## zinc-blende GaAs, Ir incorporated on the Ga sublattice (IrGa), q = +1, S = 1/2, n_def = 1 × 10²⁰ cm⁻³, no scattering by free electrons or holes
PBEsol (partly with r2SCAN force constants) + T-matrix and Boltzmann transport results
remark: the same calculation in r2SCAN missed its lab check on dopants that give free carriers; the defect's scattering is probably a little low; leaves out scattering by the defect's spin or reorientation; rough, as its electronic state depends on the k-points
mean phonon-defect scattering rate at 0.5 THz (force-constant perturbation only): 0.60 ns⁻¹
mean phonon-defect scattering rate at 1 THz (force-constant perturbation only): 34 ns⁻¹
mean phonon-defect scattering rate at 1.5 THz (force-constant perturbation only): 110 ns⁻¹
mean phonon-defect scattering rate at 2 THz (force-constant perturbation only): 50 ns⁻¹
mean phonon-defect scattering rate at 3 THz (force-constant perturbation only): 48 ns⁻¹
mean phonon-defect scattering rate at 4 THz (force-constant perturbation only): 11 ns⁻¹

## α-Al2O3 [R-3c], F interstitial (F_{i}), charge +1, defect conc. 1E20 cm-3, w/o free-carrier scattering
PBEsol (partly with r2SCAN force constants) + T-matrix and Boltzmann transport results
remark: the same calculation in r2SCAN missed its lab check on dopants that give free carriers; the defect's scattering is probably a little low
mean phonon-defect scattering rate at 2 THz (force-constant perturbation only): 2.4 ns⁻¹
mean phonon-defect scattering rate at 3 THz (force-constant perturbation only): 18 ns⁻¹
mean phonon-defect scattering rate at 4 THz (force-constant perturbation only): 140 ns⁻¹
mean phonon-defect scattering rate at 6 THz (force-constant perturbation only): 130 ns⁻¹
mean phonon-defect scattering rate at 8 THz (force-constant perturbation only): 110 ns⁻¹
mean phonon-defect scattering rate at 12 THz (force-constant perturbation only): 140 ns⁻¹

## bixbyite In2O3 [Ia-3], Fe incorporated on the In sublattice (FeIn), In site of S6 symmetry, q = +1, 4 unpaired e⁻, no free-carrier scattering, n_d = 1×10²⁰ cm⁻³
PBEsol (partly with r2SCAN force constants) + T-matrix and Boltzmann transport results
remark: the same calculation in r2SCAN missed its lab check on dopants that give free carriers; the defect's scattering is probably a little low; leaves out scattering by the defect's spin or reorientation; the change in the bonds probably reaches beyond the atoms calculated
mean phonon-defect scattering rate at 0.5 THz (force-constant perturbation only): 0.041 ns⁻¹
mean phonon-defect scattering rate at 1 THz (force-constant perturbation only): 0.59 ns⁻¹
mean phonon-defect scattering rate at 1.5 THz (force-constant perturbation only): 2.8 ns⁻¹
mean phonon-defect scattering rate at 2 THz (force-constant perturbation only): 11 ns⁻¹
mean phonon-defect scattering rate at 3 THz (force-constant perturbation only): 64 ns⁻¹
mean phonon-defect scattering rate at 4 THz (force-constant perturbation only): 65 ns⁻¹

## 3C-SiC [F-43m], Mg incorporated on the C sublattice (MgC), neutral, off-site Mg, vacancy–interstitial-like, defect concentration 1×10²⁰ cm⁻³
HSE06 (partly with r2SCAN force constants) + T-matrix and Boltzmann transport results
remark: the same calculation in r2SCAN missed its lab check; from a small supercell, whose images affect the defect strongly
mean phonon-defect scattering rate at 2 THz (force-constant perturbation only): 0.73 ns⁻¹
mean phonon-defect scattering rate at 3 THz (force-constant perturbation only): 5.1 ns⁻¹
mean phonon-defect scattering rate at 4 THz (force-constant perturbation only): 31 ns⁻¹
mean phonon-defect scattering rate at 6 THz (force-constant perturbation only): 260 ns⁻¹
mean phonon-defect scattering rate at 8 THz (force-constant perturbation only): 200 ns⁻¹
mean phonon-defect scattering rate at 12 THz (force-constant perturbation only): 210 ns⁻¹

## rutile SnO2 [P42/mnm], Cr incorporated on the Sn sublattice (CrSn), charge state 0, 2 unpaired spins, defect concentration 1e20 cm⁻³
r2SCAN + T-matrix and Boltzmann transport results
remark: this method missed its lab check; leaves out scattering by the defect's spin or reorientation
mean phonon-defect scattering rate at 1.5 THz (force-constant perturbation only): 0.59 ns⁻¹
mean phonon-defect scattering rate at 2 THz (force-constant perturbation only): 1.9 ns⁻¹
mean phonon-defect scattering rate at 3 THz (force-constant perturbation only): 10 ns⁻¹
mean phonon-defect scattering rate at 4 THz (force-constant perturbation only): 36 ns⁻¹
mean phonon-defect scattering rate at 6 THz (force-constant perturbation only): 37 ns⁻¹
mean phonon-defect scattering rate at 8 THz (force-constant perturbation only): 98 ns⁻¹

## MgO [Fm-3m], interstitial Zn, neutral, 1e20 defects/cm³
PBEsol (partly with r2SCAN force constants) + T-matrix and Boltzmann transport results
remark: the same calculation in r2SCAN missed its lab check
mean phonon-defect scattering rate at 2 THz (force-constant perturbation only): 6.0 ns⁻¹
mean phonon-defect scattering rate at 3 THz (force-constant perturbation only): 33 ns⁻¹
mean phonon-defect scattering rate at 4 THz (force-constant perturbation only): 230 ns⁻¹
mean phonon-defect scattering rate at 6 THz (force-constant perturbation only): 300 ns⁻¹
mean phonon-defect scattering rate at 8 THz (force-constant perturbation only): 270 ns⁻¹
mean phonon-defect scattering rate at 12 THz (force-constant perturbation only): 320 ns⁻¹

## zinc-blende AlP, H interstitial (H_{i}), charge -1, defect conc. 1E20 cm-3, w/o free-carrier scattering
r2SCAN + T-matrix and Boltzmann transport results
remark: this method missed its lab check on dopants that give free carriers; the defect's scattering is probably a little low
mean phonon-defect scattering rate at 1 THz (force-constant perturbation only): 0.26 ns⁻¹
mean phonon-defect scattering rate at 1.5 THz (force-constant perturbation only): 2.5 ns⁻¹
mean phonon-defect scattering rate at 2 THz (force-constant perturbation only): 58 ns⁻¹
mean phonon-defect scattering rate at 3 THz (force-constant perturbation only): 88 ns⁻¹
mean phonon-defect scattering rate at 4 THz (force-constant perturbation only): 90 ns⁻¹
mean phonon-defect scattering rate at 6 THz (force-constant perturbation only): 45 ns⁻¹

## BN [F-43m], Co incorporated on the B sublattice (CoB), charge state 0, 2 unpaired spins, defect concentration 1e20 cm⁻³
PBEsol (partly with r2SCAN force constants) + T-matrix and Boltzmann transport results
remark: the same calculation in r2SCAN missed its lab check; leaves out scattering by the defect's spin or reorientation; rough, as its electronic state depends on the k-points; the force constants are rough; sensitive to a small gap between the defect's levels
mean phonon-defect scattering rate at 3 THz (force-constant perturbation only): 0.44 ns⁻¹
mean phonon-defect scattering rate at 4 THz (force-constant perturbation only): 1.6 ns⁻¹
mean phonon-defect scattering rate at 6 THz (force-constant perturbation only): 12 ns⁻¹
mean phonon-defect scattering rate at 8 THz (force-constant perturbation only): 80 ns⁻¹
mean phonon-defect scattering rate at 12 THz (force-constant perturbation only): 200 ns⁻¹
mean phonon-defect scattering rate at 16 THz (force-constant perturbation only): 120 ns⁻¹

## alpha-Ga2O3 [R-3c], Cl incorporated on the O sublattice (ClO), charge +1, defect conc. 1E20 cm-3, w/o free-carrier scattering
PBEsol (partly with r2SCAN force constants) + T-matrix and Boltzmann transport results
remark: the same calculation in r2SCAN missed its lab check on dopants that give free carriers; the defect's scattering is probably a little low
mean phonon-defect scattering rate at 1.5 THz (force-constant perturbation only): 1.1 ns⁻¹
mean phonon-defect scattering rate at 2 THz (force-constant perturbation only): 3.9 ns⁻¹
mean phonon-defect scattering rate at 3 THz (force-constant perturbation only): 60 ns⁻¹
mean phonon-defect scattering rate at 4 THz (force-constant perturbation only): 72 ns⁻¹
mean phonon-defect scattering rate at 6 THz (force-constant perturbation only): 64 ns⁻¹
mean phonon-defect scattering rate at 8 THz (force-constant perturbation only): 120 ns⁻¹

## zinc-blende Ge0.5Si0.5, Cr incorporated on the Ge sublattice (CrGe), ordered cell, 1 × 10²⁰ defects per cm³, each with charge -1 and 3 unpaired electrons, no phonon scattering by free carriers
PBEsol (partly with r2SCAN force constants) + T-matrix and Boltzmann transport results
remark: the same calculation in r2SCAN missed its lab check on dopants that give free carriers; leaves out scattering by the defect's spin or reorientation; rough, as its electronic state depends on the k-points; the real, disordered material conducts heat much less well
mean phonon-defect scattering rate at 0.5 THz (force-constant perturbation only): 3.2 ns⁻¹
mean phonon-defect scattering rate at 1 THz (force-constant perturbation only): 830 ns⁻¹
mean phonon-defect scattering rate at 1.5 THz (force-constant perturbation only): 49 ns⁻¹
mean phonon-defect scattering rate at 2 THz (force-constant perturbation only): 58 ns⁻¹
mean phonon-defect scattering rate at 3 THz (force-constant perturbation only): 83 ns⁻¹
mean phonon-defect scattering rate at 4 THz (force-constant perturbation only): 76 ns⁻¹

## β-Si3N4, Hf incorporated on the Si sublattice (HfSi), charge -2, defect conc. 1E20 cm-3, w/o free-carrier scattering
PBEsol (partly with r2SCAN force constants) + T-matrix and Boltzmann transport results
remark: the same calculation in r2SCAN missed its lab check on dopants that give free carriers; the defect's scattering is probably a little low; this method makes the pure crystal's conductivity far too high
mean phonon-defect scattering rate at 2 THz (force-constant perturbation only): 2.9 ns⁻¹
mean phonon-defect scattering rate at 3 THz (force-constant perturbation only): 48 ns⁻¹
mean phonon-defect scattering rate at 4 THz (force-constant perturbation only): 110 ns⁻¹
mean phonon-defect scattering rate at 6 THz (force-constant perturbation only): 210 ns⁻¹
mean phonon-defect scattering rate at 8 THz (force-constant perturbation only): 200 ns⁻¹
mean phonon-defect scattering rate at 12 THz (force-constant perturbation only): 160 ns⁻¹

## zinc-blende InAs [F-43m], Gd incorporated on the In sublattice (GdIn), neutral, defect concentration 1 × 10²⁰ cm⁻³
PBEsol (partly with r2SCAN force constants) + T-matrix and Boltzmann transport results
remark: the same calculation in r2SCAN missed its lab check; the host's gap nearly or wholly closes in this functional
mean phonon-defect scattering rate at 0.5 THz (force-constant perturbation only): 0.54 ns⁻¹
mean phonon-defect scattering rate at 1 THz (force-constant perturbation only): 40 ns⁻¹
mean phonon-defect scattering rate at 1.5 THz (force-constant perturbation only): 50 ns⁻¹
mean phonon-defect scattering rate at 2 THz (force-constant perturbation only): 28 ns⁻¹

## C [Fd-3m], substitutional Sr atom (SrC), defect charge +1, spin moment 3 μ_B, concentration 1·10²⁰ cm⁻³, neglecting scattering by free electrons and holes
PBEsol (partly with r2SCAN force constants) + T-matrix and Boltzmann transport results
remark: the same calculation in r2SCAN missed its lab check on dopants that give free carriers; leaves out scattering by the defect's spin or reorientation; from a small supercell, whose images affect the defect strongly
mean phonon-defect scattering rate at 4 THz (force-constant perturbation only): 2.5 ns⁻¹
mean phonon-defect scattering rate at 6 THz (force-constant perturbation only): 23 ns⁻¹
mean phonon-defect scattering rate at 8 THz (force-constant perturbation only): 320 ns⁻¹
mean phonon-defect scattering rate at 12 THz (force-constant perturbation only): 210 ns⁻¹
mean phonon-defect scattering rate at 16 THz (force-constant perturbation only): 160 ns⁻¹
mean phonon-defect scattering rate at 24 THz (force-constant perturbation only): 140 ns⁻¹

## ZnInGaO4 [R3m], B incorporated on the Ga sublattice (BGa), ordered supercell, defect charge +2, B displaced from the lattice site after relaxation, defect density 1e20 cm^-3, excluding scattering by free carriers
r2SCAN + T-matrix and Boltzmann transport results
remark: this method missed its lab check on dopants that give free carriers; the defect's scattering is probably a little low; the real, disordered material conducts heat much less well
mean phonon-defect scattering rate at 0.5 THz (force-constant perturbation only): 0.084 ns⁻¹
mean phonon-defect scattering rate at 2 THz (force-constant perturbation only): 51 ns⁻¹

## zinc-blende GaSb, Hf incorporated on the Ga sublattice (HfGa), charge +1, defect conc. 1E20 cm-3, w/o free-carrier scattering
r2SCAN + T-matrix and Boltzmann transport results
remark: this method missed its lab check on dopants that give free carriers; the defect's scattering is probably a little low
mean phonon-defect scattering rate at 0.5 THz (force-constant perturbation only): 0.24 ns⁻¹
mean phonon-defect scattering rate at 1 THz (force-constant perturbation only): 6.8 ns⁻¹
mean phonon-defect scattering rate at 1.5 THz (force-constant perturbation only): 79 ns⁻¹
mean phonon-defect scattering rate at 2 THz (force-constant perturbation only): 48 ns⁻¹
mean phonon-defect scattering rate at 3 THz (force-constant perturbation only): 4.9 ns⁻¹

## B3 AlSb, P incorporated on the Al sublattice (PAl), q = +1, S = 1/2, n_def = 1 × 10²⁰ cm⁻³, no scattering by free electrons or holes
PBEsol (partly with r2SCAN force constants) + T-matrix and Boltzmann transport results
remark: the same calculation in r2SCAN missed its lab check on dopants that give free carriers; the defect's scattering is probably a little low; leaves out scattering by the defect's spin or reorientation; from a small supercell, whose images affect the defect strongly
mean phonon-defect scattering rate at 0.5 THz (force-constant perturbation only): 0.16 ns⁻¹
mean phonon-defect scattering rate at 1 THz (force-constant perturbation only): 3.9 ns⁻¹
mean phonon-defect scattering rate at 1.5 THz (force-constant perturbation only): 63 ns⁻¹
mean phonon-defect scattering rate at 2 THz (force-constant perturbation only): 34 ns⁻¹
mean phonon-defect scattering rate at 3 THz (force-constant perturbation only): 12 ns⁻¹